Computed values

| compound | system | theory | remark | Arrhenius activation energy at 250 °C, relative to the adsorbed state [eV] | log10 of the rate constant from the adsorbed state in s⁻¹ at 250 °C | log10 of the backward rate constant (s⁻¹) at 250 °C | log10 of the reaction probability per surface collision at 250 °C |
|---|---|---|---|---|---|---|---|
| amorphous Si$_3$N$_4$ with surface densities of 4.3 NH$_2$ and 4.3 NH per nm² | reaction N-H* + Si(nPr)(OMe)3 → N-Si(nPr)(OMe)2* + MeOH (Si(nPr)(OMe)3 = trimethoxy(propyl)silane), 1.16 nm² cell, gas at 10 Pa | transition-state theory on rev-vdW-DF2//r2SCAN+rVV10 | this method missed its lab check on sticking probabilities; its edge-sharing tetrahedra may be unusually reactive; one patch of a glass that a learned potential made; the slab has a lower form | 1.22 | -0.8 | 0.7 | -13.7 |